| Compound | Space group | System | Theory | Remark | Result |
|---|---|---|---|---|---|
| cubic Y2O3 | Ia-3 | N on O's site next to N on O's site, charge -1, spin 1/2, about C2 symmetry, nucleus: O with 4 Y at 2.25 to 2.37 Å, 2.97 Å from the atom with the most spin, mean of 2 alike | r2SCAN on HSE06 geometries | this charge is never the stable one | quadrupole coupling eQVzz/h of ¹⁷O -0.74 MHz; net spin on the atom (in its Voronoi cell) 0.008 electrons |
| pristine MgO(100) | - | etch step CCl4(g) → CCl3 (on 2 Mg) + Cl (on 2 Mg), where the CCl3 is held only through its Cl, with no bond from its C to the surface (CCl4 breaking its C-Cl bond), in-plane cell area of 1.41 nm² | RPBE//r2SCAN+rVV10 | not checked against measurements; a far lower form of the product probably exists; the saddle may be that of another motion | reverse barrier 0.05 eV |
| La at the coincidence interface of Cu(111) with Ru(0001) | - | one solute atom per 0.72 nm², matched at 13:12 surface cells, rotated by 16.1°, Ru strained by -2.7% and -2.7% | DFT (r2SCAN) | this method missed its lab check; an idealized interface, with no sites tried inside the Ru; the conductor would break within itself first | Rice-Wang change in the work of separation per solute atom (negative if embrittling) (solute on the Ru fracture surface) -3.16 eV; change in the work of separation per area (solute on the Ru fracture surface) -0.70 J/m² |
| gas-phase abstraction MoO2(acac)2 + OH → MoO2(CH3C(O)CHC(CH2)O)(acac) + H2O | - | acac: acetylacetonate | ωB97X-D3(BJ) | - | activation entropy at 298 K and 1 bar (from separated reactants, doublet path) -150.8 J/(mol K); zero-point contribution to the activation enthalpy (from separated reactants, doublet path) -3.7 kJ/mol |